[r2SCAN shifted to the HSE06 gap] MgBeSn2P4 in I-4, No. 82: n(E ⊥ c) at 589 nm = 3.45, n (E ∥ c, λ = 589 nm) = 3.41
[r2SCAN+rVV10 shifted to the HSE06 gap] C14H14Cl2N4Pb in P2/c, No. 13: index of refraction for b-polarized light (589 nm) = 1.82, index of refraction at 589 nm for light polarized 21° from the c-axis = 1.88, refractive index at 589 nm in a direction 14° from the a axis = 2.17
[r2SCAN shifted to the HSE06 gap] Ca5NbN5 in Cm: index of refraction for b-polarized light (589 nm) = 2.49, refractive index n at 589 nm for polarisation normal to (100) = 2.52, n (E ∥ c, λ = 589 nm) = 3.02
[r2SCAN+rVV10 shifted to the HSE06 gap] C12H20N2O in P21: refractive index at 589 nm in a direction 19° from the a axis = 1.62, index of refraction for b-polarized light (589 nm) = 1.72, index of refraction at 589 nm for light polarized 34° from the c-axis = 1.84
[r2SCAN shifted to the HSE06 gap] RbGaP4O12 in C2/m, No. 12: refractive index at 589 nm in a direction 38° from the a axis = 1.53, index of refraction for b-polarized light (589 nm) = 1.54, index of refraction at 589 nm for light polarized 26° from the c-axis = 1.55
[r2SCAN shifted to the HSE06 gap] MgInGaO4 in Imma, No. 74: refractive index n_a at 589 nm = 1.88, index of refraction for b-polarized light (589 nm) = 1.90, n (E ∥ c, λ = 589 nm) = 1.90
[r2SCAN+rVV10 shifted to the HSE06 gap] RhIrBr6 in C2: refractive index at 589 nm nearly normal to the ab plane = 2.53, index of refraction for b-polarized light (589 nm) = 2.79, refractive index at 589 nm in a direction 3° from the a axis = 2.80
[r2SCAN shifted to the HSE06 gap] alpha-B2O3 in P3121, No. 152: n(E ⊥ c) at 589 nm = 1.64, n (E ∥ c, λ = 589 nm) = 1.61 [lab value: refractive index = 1.653 (B2O3-I (trigonal), single crystal, at 589 nm, in the basal plane, immersion), refractive index = 1.632 (B2O3-I (trigonal), single crystal, at 589 nm, along c, immersion)]
[r2SCAN shifted to the HSE06 gap] Sr2Ge3O8 in C2/m, No. 12: refractive index at 589 nm in a direction 11° from the a axis = 1.82, index of refraction at 589 nm for light polarized 30° from the c-axis = 1.84, index of refraction for b-polarized light (589 nm) = 1.84
[r2SCAN+U shifted to the HSE06 gap] CaCr4(PO4)4 in P1, No. 1: refractive index at 589 nm nearly normal to the ac plane = 1.79, refractive index at 589 nm in a direction 14° from the a axis = 1.82, index of refraction at 589 nm for light polarized 7° from the c-axis = 1.87
[r2SCAN+U shifted to the HSE06 gap] NiF2 in Pbcn: refractive index n_a at 589 nm = 1.56, index of refraction for b-polarized light (589 nm) = 1.57, n (E ∥ c, λ = 589 nm) = 1.59 [lab value: NiF2 (P42/mnm): refractive index = 1.561 (at 589 nm, along c); NiF2 (tetragonal, P42/mnm): refractive index = 1.526 (at 589 nm, in the basal plane)]
[r2SCAN shifted to the HSE06 gap] PbZrO4 in I41md: n(E ⊥ c) at 589 nm = 2.27, n (E ∥ c, λ = 589 nm) = 2.39
[r2SCAN shifted to the HSE06 gap] LaRhO3 in Cmcm: refractive index n_a at 589 nm = 2.74, index of refraction for b-polarized light (589 nm) = 2.50, n (E ∥ c, λ = 589 nm) = 2.73
[r2SCAN shifted to the HSE06 gap] LaHfNbO6 in P-31c: n(E ⊥ c) at 589 nm = 2.11, n (E ∥ c, λ = 589 nm) = 2.02
[r2SCAN shifted to the HSE06 gap] LaSbO4 in P21/c, No. 14: index of refraction for b-polarized light (589 nm) = 1.90, refractive index at 589 nm in a direction 11° from the a axis = 1.91, index of refraction at 589 nm for light polarized 30° from the c-axis = 1.94
[r2SCAN+rVV10 shifted to the HSE06 gap] GeTeBr in C2/m, No. 12: index of refraction at 589 nm for light polarized 7° from the c-axis = 2.89, refractive index nearly perpendicular to (100) at a wavelength of 589 nm = 3.56, index of refraction for b-polarized light (589 nm) = 5.71
[r2SCAN+rVV10 shifted to the HSE06 gap] PdSnTe3 in C2/m, No. 12: refractive index at 589 nm in a direction 25° from the a axis = 3.54, index of refraction for b-polarized light (589 nm) = 4.83, index of refraction at 589 nm for light polarized 40° from the c-axis = 4.44
[r2SCAN+U shifted to the HSE06 gap] CaCmV2O6 in Pc, No. 7: refractive index at 589 nm nearly normal to the ab plane = 2.71, index of refraction for b-polarized light (589 nm) = 2.62, refractive index at 589 nm in a direction 6° from the a axis = 2.47
[r2SCAN+U shifted to the HSE06 gap] Ba2CrF6 in Cmce: refractive index n_a at 589 nm = 1.58, index of refraction for b-polarized light (589 nm) = 1.60, n (E ∥ c, λ = 589 nm) = 1.61
[r2SCAN shifted to the HSE06 gap] Sr2As2O7 in C2/m, No. 12: index of refraction at 589 nm for light polarized 11° from the c-axis = 1.66, index of refraction for b-polarized light (589 nm) = 1.68, refractive index at 589 nm in a direction 22° from the a axis = 1.68
[r2SCAN shifted to the HSE06 gap] Ba3Ca4Sn4 in Immm: refractive index n_a at 589 nm = 3.86, index of refraction for b-polarized light (589 nm) = 5.49, n (E ∥ c, λ = 589 nm) = 4.44
[r2SCAN shifted to the HSE06 gap + spin-orbit coupling] Li2Pb9(P4O13)2(P2O7)2 in P-1: index of refraction at 589 nm for light polarized 46° from the c-axis = 1.87, refractive index at 589 nm in a direction 25° from the a axis = 1.88, refractive index at 589 nm for light polarized at 48° to b = 1.89
[r2SCAN+rVV10 shifted to the HSE06 gap] TlICl4 in Fddd: refractive index n_a at 589 nm = 2.46, index of refraction for b-polarized light (589 nm) = 1.80, n (E ∥ c, λ = 589 nm) = 2.53
[r2SCAN+rVV10 shifted to the HSE06 gap] NOCl in P21/c, No. 14: refractive index at 589 nm in a direction 17° from the a axis = 1.96, index of refraction for b-polarized light (589 nm) = 2.40, index of refraction at 589 nm for light polarized 59° from the c-axis = 2.68
[r2SCAN+U shifted to the HSE06 gap] GdCrSO6 in P-31c, No. 163: n(E ⊥ c) at 589 nm = 2.03, n (E ∥ c, λ = 589 nm) = 1.95
[r2SCAN+rVV10 shifted to the HSE06 gap] YCmSe3 in Cmcm, No. 63: refractive index n_a at 589 nm = 3.51, index of refraction for b-polarized light (589 nm) = 3.13, n (E ∥ c, λ = 589 nm) = 3.08
[r2SCAN+rVV10 shifted to the HSE06 gap] C24H8O6 in P21/c, No. 14: index of refraction for b-polarized light (589 nm) = 2.26, index of refraction at 589 nm for light polarized 28° from the c-axis = 2.25, refractive index at 589 nm in a direction 23° from the a axis = 1.53
[r2SCAN+U+rVV10 shifted to the HSE06 gap] Tl3Mn2SnCl9 in P-3m1, No. 164: n(E ⊥ c) at 589 nm = 2.08, n (E ∥ c, λ = 589 nm) = 2.10
[r2SCAN shifted to the HSE06 gap] CuPtSbS3 in P212121: refractive index n_a at 589 nm = 4.00, index of refraction for b-polarized light (589 nm) = 4.35, n (E ∥ c, λ = 589 nm) = 4.19
[r2SCAN shifted to the HSE06 gap] Ba3Al2N4 in C2/c, No. 15: index of refraction for b-polarized light (589 nm) = 2.55, index of refraction at 589 nm for light polarized 24° from the c-axis = 2.57, refractive index at 589 nm in a direction 21° from the a axis = 2.72
[r2SCAN+rVV10 shifted to the HSE06 gap] C24H24N10O8Zn in P-1, No. 2: refractive index at 589 nm for light polarized at 43° to b = 1.60, refractive index at 589 nm in a direction 44° from the a axis = 1.86, refractive index at 589 nm in a direction 47° from the a axis = 2.37
[r2SCAN+rVV10 shifted to the HSE06 gap] Cs3Ho3US8 in R-3m, No. 166: n(E ⊥ c) at 589 nm = 2.18, n (E ∥ c, λ = 589 nm) = 2.05